First-principles data

When TiIn2CdO6 in R3 is calculated with hybrid DFT (HSE06), the calculated least direct gap is 3.85 eV and the calculated band gap with spin-orbit coupling is 3.57 eV.
We ran r2SCAN+rVV10 shifted to the HSE06 gap on K2MgBr2Cl2 in I4/mmm and found that its onset of direct absorption at 1 per μm is 5.87 eV, its calculated onset above band gap is 0.13 eV, its onset of direct absorption at 10 per μm is 6.77 eV, its direct absorption at 589 nm is 0.00 per μm and its efficiency of an ideal solar cell 0.5 μm thick by direct absorption is 0.0 %.
We ran r2SCAN+rVV10 on C8H7BrClNO in P21/c and found that its electron density of states mass is 3.1 m_e, its effective density of conduction states at 300 K is 1.4e+20 per cm³, its distance to the next conduction band is 0.00 eV, its hole mass is 3.1 m_e, its hole density of states mass is 4.9 m_e and its effective density of valence states at 300 K is 2.7e+20 per cm³.
We ran r2SCAN+rVV10 on PdCeCl6 in P-1 and found that its volume is 26.0 Å³/atom.
We ran hybrid DFT (HSE06) on Cu2Ba2TeSeF2 in P4mm and found that its calculated band gap is 2.23 eV.
When LiBa2TcH6 in P-3m1 is calculated with hybrid DFT (HSE06), the calculated band gap is 2.52 eV.
When ordered LaPd2Ga1.5Al0.5 in P-4m2 is calculated with DFT (r2SCAN), the absorption of a small sphere in water (400 to 700 nm) is 29 μm²/μm³ and the absorption of a small sphere in water (700 to 1350 nm) is 5.2 μm²/μm³.
When Cd2ClF3 in Cmcm is calculated with DFT (r2SCAN), the electron mass (along b) is 0.36 m_e, the electron mass (along c) is 0.38 m_e and the electron mass (along a) is 0.47 m_e.
We ran hybrid DFT (HSE06) on BiCa2Ba2SbS in I4mm and found that its calculated least direct gap is 1.02 eV, its calculated band gap with spin-orbit coupling is 0.56 eV and its calculated least direct gap with spin-orbit coupling is 0.56 eV.
When ZnIr2Mg3Y3 in P-62m is calculated with DFT (r2SCAN), the width of hyperbolic range is 0.00 eV and the mean interband ε2 from 800 to 2500 nm is 43.
We ran DFT (r2SCAN) on PrB6 in Pm-3m and found that its interband ε2 (0.5 eV) is 9.0, its interband ε2 (0.75 eV) is 2.3, its interband ε2 (1 eV) is 0.88, its interband ε2 (1.25 eV) is 0.50, its interband ε2 (1.5 eV) is 0.52 and its interband ε2 (2 eV) is 0.56.
When NpSrLi2Cl8 in P2/m is calculated with r2SCAN+rVV10, the nearest neighbours (Li–Cl) is 2.38 Å, the nearest neighbours (Np–Cl) is 2.56 Å and the nearest neighbours (Sr–Cl) is 2.79 Å.
We ran DFT (r2SCAN) on ScPtCu2 in Pmmn and found that its elastic constant (C44) is 59.2 GPa, its elastic constant (C55) is 27.3 GPa and its elastic constant (C66) is 37.0 GPa.
When CuCoZr4P2 in Pm is calculated with DFT (r2SCAN), the calculated band gap is 0.00 eV.
When ZnNi2 in P2/m is calculated with DFT (r2SCAN), the plasma frequency is 5.07 eV, the rms Fermi velocity is 3.79 ×10⁵ m/s, the resistivity times mean free path is 8.82 ×10⁻¹⁶ Ω m², the lowest plasma frequency is 4.54 eV, the highest plasma frequency is 5.41 eV and the resistivity times mean free path along best axis is 7.20 ×10⁻¹⁶ Ω m².
We ran DFT (r2SCAN) on Sn3AlV12 in Pmmm and found that its states at Fermi level with spin-orbit coupling is 0.65 per eV per atom.